Crystal & Space group & Case & Method & Remark & Surface energy [J/m2] \\
\hline
alpha-Co₂Si & - & (110) facet, d_slab = 7.3 Å & GGA-PBEsol & - & 2.87 \\
La₃PdGa₃Ge₂ & P6̄2m, no. 189 & (101̄0) facet, d_slab = 6.3 Å & r2SCAN+SOC & doubtful: it includes the strain energy of another functional's geometry & 0.87 \\
Ca3Mg4Y2 & P-3m1 & (10-10) surface, 9.5 Å film & GGA-PBEsol & - & 0.88 \\
NbSn2 & I4/mmm & (001) surface, 18.5 Å film & GGA-PBEsol & - & 1.15 \\
InBN₂ & I4̄2d, no. 122 & (110) facet, d_slab = 4.8 Å & LDA & doubtful: it includes the strain energy of another functional's geometry & 1.48 \\
Nb2Ti3C5 & C2/m & (100) surface, 8.9 Å film & LDA & doubtful: it includes the strain energy of another functional's geometry & 4.22 \\
Cu₂SnP₂ & P3̄m1, no. 164 & (112̄0) facet, d_slab = 3.8 Å & r²SCAN & - & 0.61 \\
Sc₃As₂Se & Immm, no. 71 & (010) facet, d_slab = 10.8 Å & PET-OMat-S (machine-learned potential) & - & 0.55 \\
Ta₆Nb₅ & C2/m, no. 12 & (001) facet, d_slab = 6.2 Å & HSE & doubtful: it includes the strain energy of another functional's geometry & 2.85 \\
PdSnSe₂ & R3̄m, no. 166 & (112̄0) facet, d_slab = 5.9 Å & PET-OMat-S (machine-learned potential) & - & 0.31 \\
NiCu & C2/m, no. 12 & (001) facet, d_slab = 7.7 Å & r²SCAN & doubtful: it includes the strain energy of another functional's geometry & 2.25 \\
BaGeAs & P6̄m2, no. 187 & (112̄0) facet, d_slab = 13.7 Å & MACE-MPA-0 (machine-learned potential) & - & 0.35 \\
Ni2Si & Fm-3m & (111) surface, 15.2 Å film & GGA-PBEsol & - & 1.61 \\
BaMgS₂ & Pnma, no. 62 & (100) facet, d_slab = 14.3 Å & HISS+SOC & doubtful: it includes the strain energy of another functional's geometry & 0.68 \\
Ti2N2S & Cmc21 & (010) surface, 11.8 Å film & optB88-vdW & doubtful: it includes the strain energy of another functional's geometry & 1.37 \\
Ti₃CuAl₂ & P2/m, no. 10 & (001) facet, d_slab = 20.5 Å & MACE-MPA-0 (machine-learned potential) & - & 1.58 \\
Y₂NiF₈ & C2/m, no. 12 & (001) facet, d_slab = 8.6 Å & GGA-PBEsol & - & 0.65 \\
NiBi₄ & P4/nbm, no. 125 & (101) facet, d_slab = 9.0 Å & r²SCAN & doubtful: it includes the strain energy of another functional's geometry & 0.32 \\
Cd₅Se₄Te & I4̄, no. 82 & (100) facet, d_slab = 19.5 Å & HSE & - & 0.59 \\
Co2PtNi8 & C2/m & (001) surface, 5.4 Å film & PBEsol+SOC & doubtful: it includes the strain energy of another functional's geometry & 2.90 \\
BaAuO₂ & P6₃/mmc, no. 194 & (112̄0) facet, d_slab = 10.5 Å & r2SCAN+D3(BJ) & - & 0.53 \\
RaAgPoF & P4/nmm & (100) surface, 4.7 Å film & PET-MAD-S 1.6 (machine-learned potential) & - & 0.45 \\
SrHOBr & C2/m, no. 12 & (010) facet, d_slab = 10.6 Å & r²SCAN & - & 0.45 \\
NbPt₂Pd₆ & C2/m, no. 12 & (100) facet, d_slab = 11.1 Å & r²SCAN & - & 1.78 \\
B31 RhGe & - & (001) facet, d_slab = 12.9 Å & r²SCAN & doubtful: it includes the strain energy of another functional's geometry & 1.70 \\
TaCu₅ & P4/mmm, no. 123 & (110) facet, d_slab = 7.7 Å & r2SCAN+D3(BJ)-ATM+SOC & doubtful: it includes the strain energy of another functional's geometry & 2.25 \\
Ir3RhCo4 & R3m & (11-20) surface, 4.0 Å film & PET-OMat-S (machine-learned potential) & - & 2.49 \\
YFeO₃ orthoferrite & - & (100) facet, d_slab = 8.3 Å & HSE & doubtful: it includes the strain energy of another functional's geometry & 0.73 \\
CoPdNi₄ & P3m1, no. 156 & (112̄0) facet, d_slab = 5.1 Å & EAM (force field) & - & 1.91 \\
Ra2TlTaO6 & Fm-3m & (110) surface, 9.0 Å film & GGA-PBEsol & doubtful: the cell isn't fully relaxed & 1.08 \\
Ni₄Al & Imma, no. 74 & (001) facet, d_slab = 11.9 Å & r²SCAN & - & 2.28 \\
Tl₅F₃Br₂ & C2/m, no. 12 & (010) facet, d_slab = 8.6 Å & LDA & doubtful: it includes the strain energy of another functional's geometry & 0.18 \\